formula & space group & case & method & remark & result \\
\hline
V2Mn3 & I4/mmm & on the lattice of V2Ru3 & AM05 & doubtful & density of states N(E) averaged over approximately EF ± 0.2 eV 0.932 states/eV per atom; spin polarization around the Fermi energy 28.13 %; max. atomic spin moment ms 1.570 μB \\
Cu2PdFe & P4mm & - & PBEsol & - & density of states N(E) averaged over approximately EF ± 0.2 eV 0.604 states/eV per atom; average vF 4.313 10⁵ m/s; spin polarization around the Fermi energy -43.01 %; max. atomic spin moment ms 2.747 μB \\
LiGeP2 & I-42d & - & WC & - & density of states N(E) averaged over approximately EF ± 0.2 eV 0.724 states/eV per atom \\
AuFe4Nb & F-43m & - & HISS & - & density of states N(E) averaged over approximately EF ± 0.2 eV 0.296 states/eV per atom; spin polarization around the Fermi energy 19.02 %; max. atomic spin moment ms 3.145 μB \\
ZrPtRuZn & F-43m & - & r2SCAN & - & density of states N(E) averaged over approximately EF ± 0.2 eV 0.121 states/eV per atom \\
AlNi4Sc & Cmmm & - & HSE06 & - & density of states N(E) averaged over approximately EF ± 0.2 eV 0.335 states/eV per atom; G_Hill 73.67 GPa; Young's modulus (Voigt–Reuss–Hill average) 191.1 GPa; isotropic Poisson ratio (VRH) 0.297; isotropic aggregate VP 6.258 km s⁻¹; aggregate shear-wave velocity VS 3.361 km s⁻¹ \\
Al2ZnNiCa & I4mm & - & PBEsol+SOC & - & density of states N(E) averaged over approximately EF ± 0.2 eV 0.564 states/eV per atom \\
B27 titanium monosilicide & - & - & LDA & - & density of states N(E) averaged over approximately EF ± 0.2 eV 0.317 states/eV per atom \\